Computed values

| Crystal | Symmetry | Case | Method | Remark | Result |
|---|---|---|---|---|---|
| bare (010)-oriented β-Ga<sub>2</sub>O<sub>3</sub> surface | - | surface Ga atom (bonded to 3 O, and to C of the adsorbate; 0.1 Å above the adsorbate-free surface's top heavy atom) beside reacted ZnEt2 (split into C2H5Zn (on Ga and O) and C2H5 (on Ga)), coverage = 0.73/nm2 | PBEsol ΔSCF on r2SCAN+rVV10 geometries | its lab check passed, but had no case like this; the surface is metastable, as it has a lower form; other products may be lower | core-level Ga 2p3/2 binding-energy shift (relative to the substrate's own line) -0.37 eV |
| hydroxylated alpha-phase Al<sub>2</sub>O<sub>3</sub> (0001) with 15.3 × 10¹⁴ bridging OH groups per cm² | - | O atom (in C4H10O2Sb; bonded to C and Sb; accepting an H bond from O; one of 2 alike) of the adsorbed product of the step O-H* + Sb(OEt)3 → O-Sb(OEt)2* + EtOH, coverage = 0.73/nm2 | PBEsol ΔSCF on r2SCAN+rVV10 geometries | its lab check passed, but had no case like this; the product may have lower forms; less sure, as electrons probably drifted into a level that the hole pulls down | core-level O 1s binding energy (from the vacuum level of the adsorbate-free surface, calibrated to one measured line) 535.56 eV; core-level O 1s binding-energy shift (relative to the substrate's own line) 1.22 eV |
| bulk diffusion of F in Rh | - | - | GGA-PBEsol | the same calculation in r2SCAN missed its lab check | migration barrier of the pair of substitutional F and a vacancy on Rh sites 2.00 eV; migration barrier of the interstitial F 0.84 eV |
| monoclinic zirconia | P2<sub>1</sub>/c, no. 14 | Al-Cl pair (Al<sub>Zr</sub>–Cl<sub>O</sub>), charge -1, spin 1/2, on the O site with 3 Zr at a mean 2.09 Å, about C1 symmetry, nucleus: Zr with 7 O at 2.05 to 2.30 Å, 3.29 Å from the atom with the most spin | HSE | hardly checked against measurements for such a metal; much of the isotropic part may be the PAW potential's error; the isotropic part is numerically unsure by about 3 MHz; the orbital term is left out, and may be large; the isotropic part lacks core polarization | principal ⁹¹Zr hyperfine value (smallest in size) 6.52 MHz; principal ⁹¹Zr hyperfine value (middle in size) 9.14 MHz; principal ⁹¹Zr hyperfine value (largest in size) 11.1 MHz |
| hexagonal boron nitride (BN) | P6<sub>3</sub>mc, no. 186 | hexagonal wurtzite, shear plane (10-10), shear direction [-12-10], cell otherwise free to deform | r²SCAN | - | strain energy (at 1.4% shear strain) 1.5 meV/atom; strain energy (at 3.5% shear strain) 9.4 meV/atom; strain energy (at 7% shear strain) 37.4 meV/atom; strain energy (at 10.5% shear strain) 83.0 meV/atom; strain energy (at 14% shear strain) 144.5 meV/atom; strain energy (at 17.5% shear strain) 219.6 meV/atom |
| amorphous indium-zinc oxide (1:5 In:Zn) | - | Zn atom (with a share of the trapped electrons; neighbours O at 1.93, 1.99 and 2.00 Å; nearest metal Zn at 2.43 Å; 2.31 Å from the defect) at interstitial H (charge -1; as a hydroxyl; nearest metals Zn at 2.0 Å, Zn at 2.3 Å, Zn at 2.5 Å, Zn at 2.5 Å and Zn at 2.8 Å) | r²SCAN | not checked against measurements; a learned potential made the glass; it may ionize in a larger cell; metals trap two of the electrons, and in HSE06 such forms are almost never as stable as charge +1; without the cell's charged background, about 0.2 eV higher per unit of positive charge; with the core hole its sign may differ | initial-state Zn 1s binding-energy shift (relative to its element's mean in the defect-free film) 0.45 eV; initial-state Zn 1s binding-energy shift (relative to the same atom without the defect) 0.39 eV |
| hydroxylated bixbyite In2O3(111), with 3.4 bridging OH per nm² | - | reaction O-Sn(tBu)(NMe2)2* + H2O → O-Sn(tBu)(NMe2)(OH)* + HNMe2 (co-reactant's ligand exchange; following O-H* + Sn(tBu)(NMe2)3 → O-Sn(tBu)(NMe2)2* + HNMe2; the grafted Sn is bonded to one O of the surface), 1.78 nm² cell | transition-state theory on rev-vdW-DF2//r2SCAN+rVV10 | r2SCAN+rVV10 missed its lab check on barriers; a higher saddle may lie on the way | log10 of the rate constant of crossing the barrier in s⁻¹ (from the adsorbed state, 300 °C) 4.7; log10 of the rate constant of crossing the barrier in s⁻¹ (from the adsorbed state, 400 °C) 5.8 |
| amorphous gallium-zinc oxide (1:1 Ga:Zn) | - | O atom (bonded to 1 Ga and 2 Zn; 3.11 Å from the defect) at an O vacancy (charge 0; the missing O was bonded to 1 Ga and 2 Zn; nearest metals Ga at 1.5 Å, Zn at 1.6 Å, Zn at 1.7 Å, Zn at 3.5 Å and Zn at 3.6 Å) | LAK on r2SCAN geometries | such values missed their lab check; a learned potential made the glass | quadrupole coupling C_Q of ¹⁷O 4.97 MHz |